DFT results

At the DFT-r2SCAN level, Sr4IrPd (C2/c) shows a D(E) averaged from about 0.4 eV below to about 0.4 eV above EF of 0.483 states/eV per atom. According to rVV10, neutral interstitial O in PtSn3S5Te3 (Cm) (24-site supercell) has a D(E) averaged from about 0.4 eV below to about 0.4 eV above EF of 0.239 states/eV per atom. At the DFT-HSE06 level, Y at the Hf position (3-fold site) in BiHf4AsP2 (P-6m2) (1-in-16 replacement) shows a D(E) averaged from about 0.4 eV below to about 0.4 eV above EF of 0.261 states/eV per atom. According to vdW-DF2, Sr3LaPd4 (P4/mmm) has a D(E) averaged from about 0.4 eV below to about 0.4 eV above EF of 0.367 states/eV per atom. According to DFT-HSE06, Al6Cu7 (R-3m) (remark: doubtful) has a D(E) averaged from about 0.4 eV below to about 0.4 eV above EF of 0.255 states/eV per atom. According to DFT-HSE06, Al at the Ga position in GaSiTe4 (I-4) (1-in-8 replacement) has a D(E) averaged from about 0.4 eV below to about 0.4 eV above EF of 0.555 states/eV per atom. At the DFT-PBEsol level, a neutral Zr-on-Ni antisite in GaNi4Zr (F-43m) (24-site supercell) shows a D(E) averaged from about 0.4 eV below to about 0.4 eV above EF of 0.706 states/eV per atom. According to rVV10, Pb at the Nb position in 1T-NbSe2 (dopant: Pb, 11.1%) (remark: doubtful: a reported test of magnetic order or of stability may not show what is said of it) has a D(E) averaged from about 0.4 eV below to about 0.4 eV above EF of 0.453 states/eV per atom. According to SOGGA, RhTa (Pmma) has a D(E) averaged from about 0.4 eV below to about 0.4 eV above EF of 0.828 states/eV per atom. According to mBEEF, GaRhMg (P31m) has a D(E) averaged from about 0.4 eV below to about 0.4 eV above EF of 0.368 states/eV per atom. At the DFT-HSE06 level, a neutral Pd vacancy (site 4 of 4) in Bi2Pd9Hf (P4/mmm) (24-site supercell) shows a D(E) averaged from about 0.4 eV below to about 0.4 eV above EF of 0.397 states/eV per atom. According to DFT-PBEsol, Pd at the Ir position in IrUSi3 (I4mm) (1-in-5 replacement) has a D(E) averaged from about 0.4 eV below to about 0.4 eV above EF of 1.366 states/eV per atom, a spin polarisation of the electronic states near the Fermi level of 65.97 %, a net spin magnetization integrated over the cell of 10.7 μB and a maximum local spin moment of 2.020 μB. According to DFT-r2SCAN, a neutral Mn vacancy in MnCu2SbS4 (I-42m) (32-site supercell) has a D(E) averaged from about 0.4 eV below to about 0.4 eV above EF of 0.234 states/eV per atom, a spin polarisation of the electronic states near the Fermi level of 8.44 %, a net spin magnetization integrated over the cell of 13.44 μB and a maximum local spin moment of 4.302 μB. According to DFT-r2SCAN, a neutral S vacancy in Zr2CuS4 (I41/amd) (28-atom cell) has a D(E) averaged from about 0.4 eV below to about 0.4 eV above EF of 0.435 states/eV per atom. At the rVV10 level, a neutral S-on-Se antisite (site 3 of 4) in Pt2TaS2Se4 (Cm) (27-site supercell) shows a D(E) averaged from about 0.4 eV below to about 0.4 eV above EF of 0.367 states/eV per atom. At the DFT-r2SCAN level, Zn at the As position in SnRh2BaAs (I4mm) (1-in-5 replacement) shows a D(E) averaged from about 0.4 eV below to about 0.4 eV above EF of 0.404 states/eV per atom. At the r²SCAN+D3(BJ) level, Cd4Pt (I4/m) shows a D(E) averaged from about 0.4 eV below to about 0.4 eV above EF of 0.244 states/eV per atom. At the TM level, Ta2MoAl8Ni (P3m1) shows a D(E) averaged from about 0.4 eV below to about 0.4 eV above EF of 0.326 states/eV per atom. At the AM05 level, neutral interstitial P in La6AsP2Te3 (P-1) (36-site supercell) shows a D(E) averaged from about 0.4 eV below to about 0.4 eV above EF of 0.415 states/eV per atom. According to optB88-vdW, Ti at the W position in Co2FeW (P4/mmm) (1-in-8 replacement) has a D(E) averaged from about 0.4 eV below to about 0.4 eV above EF of 1.037 states/eV per atom. According to v2-sregTM, a neutral Au-on-Zn antisite in TiAuZn2 (Fm-3m) (32-atom cell) has a D(E) averaged from about 0.4 eV below to about 0.4 eV above EF of 0.739 states/eV per atom. According to SOGGA, Ga at the Ge position in Al2BaGe2 (I4/mmm) (1-in-10 replacement) has a D(E) averaged from about 0.4 eV below to about 0.4 eV above EF of 0.298 states/eV per atom. According to r²SCAN+SOC, a neutral Hf vacancy (14-fold site) in Zn3CuHf4 (P4/mmm) (32-site supercell) has a D(E) averaged from about 0.4 eV below to about 0.4 eV above EF of 0.683 states/eV per atom. At the DFT-PBEsol level, RuNi5Co2Ge2Si6 (P1) shows a D(E) averaged from about 0.4 eV below to about 0.4 eV above EF of 0.367 states/eV per atom and a CoNi3GeSi3–CoRu3GeSi3 mixing energy (R3 endmembers as reference) of -22.51 meV atom⁻¹. At the DFT-r2SCAN level, Pt3Hf2CdMg (Pm) shows a D(E) averaged from about 0.4 eV below to about 0.4 eV above EF of 0.365 states/eV per atom and a Mg2Hf2Pt3–Cd2Hf2Pt3 mixing energy (R3m endmembers as reference) of -2.896 meV atom⁻¹. According to DFT-r2SCAN, V substituting for Au in A15 Ta3Au (Pm-3n) (25% V) has a D(E) averaged from about 0.4 eV below to about 0.4 eV above EF of 0.737 states/eV per atom. According to DFT (LDA), AlGa3Sr2 (P-6m2) has a D(E) averaged from about 0.4 eV below to about 0.4 eV above EF of 0.451 states/eV per atom. According to DFT-PBEsol, W at the Y position in α-YC2 (1-in-16 replacement) has a D(E) averaged from about 0.4 eV below to about 0.4 eV above EF of 0.260 states/eV per atom. According to DFT (LDA), neutral interstitial H in SnAlGa5 (P4/mmm) (28-site supercell) has a D(E) averaged from about 0.4 eV below to about 0.4 eV above EF of 0.379 states/eV per atom. At the DFT-HSE06 level, MgLa2Rh4Si3 (P-4m2) shows a D(E) averaged from about 0.4 eV below to about 0.4 eV above EF of 0.461 states/eV per atom. At the DFT-PBEsol level, a neutral La vacancy in Mn2LaBSi2 (P4/mmm) (24-site supercell) shows a D(E) averaged from about 0.4 eV below to about 0.4 eV above EF of 0.555 states/eV per atom, a spin polarisation of the electronic states near the Fermi level of -26.14 %, a net spin magnetization integrated over the cell of 5.311 μB and a maximum local spin moment of 0.728 μB. At the DFT-HSE06 level, Al4CuNiCo2 (Amm2) shows a D(E) averaged from about 0.4 eV below to about 0.4 eV above EF of 0.284 states/eV per atom.